At the SevenNet-0 (machine-learned potential) level, Mn<sub>6</sub>Zr<sub>2</sub>B [Fm-3m] shows a longitudinal sound speed in the polycrystalline material of 5.415 km/s, an isotropic aggregate V<sub>S</sub> of 2.331 km/s and a θ<sub>D</sub> from the mean sound velocity of 332.8 K.
At the PET-OMat-S (machine-learned potential) level, AgPt<sub>4</sub>Ba [F-43m] shows a longitudinal sound speed in the polycrystalline material of 3.235 km/s, an isotropic aggregate V<sub>S</sub> of 1.270 km/s and a θ<sub>D</sub> from the mean sound velocity of 158.3 K.
At the SevenNet-0 (machine-learned potential) level, WV<sub>6</sub>Si [Pm-3] shows a longitudinal sound speed in the polycrystalline material of 5.860 km/s, an isotropic aggregate V<sub>S</sub> of 2.437 km/s and a θ<sub>D</sub> from the mean sound velocity of 342.6 K.
At the MACE-MPA-0 (machine-learned potential) level, GaIn<sub>4</sub>CuO<sub>8</sub> [F-43m] shows a longitudinal sound speed in the polycrystalline material of 5.370 km/s, an isotropic aggregate V<sub>S</sub> of 2.741 km/s and a θ<sub>D</sub> from the mean sound velocity of 387.0 K.
At the N12 level, PbO [Fm-3m] shows a longitudinal sound speed in the polycrystalline material of 3.737 km/s, an isotropic aggregate V<sub>S</sub> of 1.902 km/s and a θ<sub>D</sub> from the mean sound velocity of 244.2 K.
According to r²SCAN, AlRhRuTi [F-43m] has a longitudinal sound speed in the polycrystalline material of 6.967 km/s, an isotropic aggregate V<sub>S</sub> of 4.002 km/s and a θ<sub>D</sub> from the mean sound velocity of 551.0 K.
At the PET-OMat-S (machine-learned potential) level, Ir7Sn [Fm-3m] shows a longitudinal sound speed in the polycrystalline material of 5.075 km/s, an isotropic aggregate V<sub>S</sub> of 2.843 km/s and a θ<sub>D</sub> from the mean sound velocity of 381.1 K.
According to HSE, SnMg<sub>6</sub>SiNF [F-43m] has a longitudinal sound speed in the polycrystalline material of 6.327 km/s, an isotropic aggregate V<sub>S</sub> of 3.742 km/s and a θ<sub>D</sub> from the mean sound velocity of 485.6 K.
At the PET-OMAD-S (machine-learned potential) level, GaAg<sub>3</sub> [Pm-3m] shows a longitudinal sound speed in the polycrystalline material of 3.591 km/s, an isotropic aggregate V<sub>S</sub> of 1.487 km/s and a θ<sub>D</sub> from the mean sound velocity of 197.4 K.
According to r²SCAN, ordered Co<sub>2</sub>Si<sub>0.5</sub>Ge<sub>0.5</sub> [Pmn2<sub>1</sub>] has a longitudinal sound speed in the polycrystalline material of 6.418 km/s, an isotropic aggregate V<sub>S</sub> of 3.441 km/s and a θ<sub>D</sub> from the mean sound velocity of 516.0 K.
According to GGA-PBEsol, Ag<sub>2</sub>Sb<sub>2</sub>MnSe<sub>6</sub> [C2/m] (with the lattice vectors of Ag<sub>2</sub>Sb<sub>2</sub>MnS<sub>6</sub>) has a longitudinal sound speed in the polycrystalline material of 4.184 km/s, an isotropic aggregate V<sub>S</sub> of 1.905 km/s and a θ<sub>D</sub> from the mean sound velocity of 235.0 K.
At the r²SCAN level, SnPb<sub>7</sub>Se<sub>8</sub> [Fm-3m] (with the lattice vectors of Pb<sub>7</sub>SnS<sub>8</sub>) shows a longitudinal sound speed in the polycrystalline material of 3.800 km/s, an isotropic aggregate V<sub>S</sub> of 2.013 km/s and a θ<sub>D</sub> from the mean sound velocity of 224.9 K.
At the MACE-MPA-0 (machine-learned potential) level, half-Heusler RhUSb shows a longitudinal sound speed in the polycrystalline material of 4.159 km/s, an isotropic aggregate V<sub>S</sub> of 2.056 km/s and a θ<sub>D</sub> from the mean sound velocity of 241.9 K.
At the GGA-PBEsol level, NiNa<sub>2</sub>S<sub>2</sub> [Ibam] (remark: not the ground state) shows a longitudinal sound speed in the polycrystalline material of 4.503 km/s, an isotropic aggregate V<sub>S</sub> of 2.229 km/s and a θ<sub>D</sub> from the mean sound velocity of 278.8 K.
According to PET-OMat-S (machine-learned potential), MgSiCo<sub>2</sub> [Fm-3m] has a longitudinal sound speed in the polycrystalline material of 6.691 km/s, an isotropic aggregate V<sub>S</sub> of 3.674 km/s and a θ<sub>D</sub> from the mean sound velocity of 538.8 K.
At the SevenNet-0 (machine-learned potential) level, TiTaW4 [F-43m] shows a longitudinal sound speed in the polycrystalline material of 4.431 km/s, an isotropic aggregate V<sub>S</sub> of 1.871 km/s and a θ<sub>D</sub> from the mean sound velocity of 242.9 K.
According to PET-OMAD-S (machine-learned potential), ZnCa [Pm-3m] has a longitudinal sound speed in the polycrystalline material of 4.354 km/s, an isotropic aggregate V<sub>S</sub> of 2.588 km/s and a θ<sub>D</sub> from the mean sound velocity of 297.8 K.
At the PET-MAD-S 1.6 (machine-learned potential) level, Cu<sub>4</sub>AuHf [F-43m] shows a longitudinal sound speed in the polycrystalline material of 4.419 km/s, an isotropic aggregate V<sub>S</sub> of 2.439 km/s and a θ<sub>D</sub> from the mean sound velocity of 339.7 K.
According to HSE, GaIn<sub>3</sub>P<sub>3</sub>Sb [Amm2] has a longitudinal sound speed in the polycrystalline material of 4.749 km/s, an isotropic aggregate V<sub>S</sub> of 2.665 km/s and a θ<sub>D</sub> from the mean sound velocity of 296.4 K.
According to MACE-MPA-0 (machine-learned potential), MnMoTa<sub>2</sub> [Fm-3m] has a longitudinal sound speed in the polycrystalline material of 5.436 km/s, an isotropic aggregate V<sub>S</sub> of 2.712 km/s and a θ<sub>D</sub> from the mean sound velocity of 361.6 K.
According to EAM (force field), AuNi<sub>3</sub> [Pm-3m] has a longitudinal sound speed in the polycrystalline material of 4.116 km/s, an isotropic aggregate V<sub>S</sub> of 1.992 km/s and a θ<sub>D</sub> from the mean sound velocity of 288.2 K.
According to MACE-MPA-0 (machine-learned potential), Co<sub>4</sub>NiTa [F-43m] has a longitudinal sound speed in the polycrystalline material of 5.889 km/s, an isotropic aggregate V<sub>S</sub> of 2.932 km/s and a θ<sub>D</sub> from the mean sound velocity of 427.0 K.
According to SevenNet-l3i5 (machine-learned potential), Rb2MnI6 [Fm-3m] has a longitudinal sound speed in the polycrystalline material of 1.556 km/s, an isotropic aggregate V<sub>S</sub> of 0.703 km/s and a θ<sub>D</sub> from the mean sound velocity of 68.45 K.
According to PET-OMat-S (machine-learned potential), SnRu<sub>8</sub>Zr<sub>4</sub>Ge<sub>3</sub> [Pm-3m] has a longitudinal sound speed in the polycrystalline material of 5.764 km/s, an isotropic aggregate V<sub>S</sub> of 3.134 km/s and a θ<sub>D</sub> from the mean sound velocity of 414.4 K.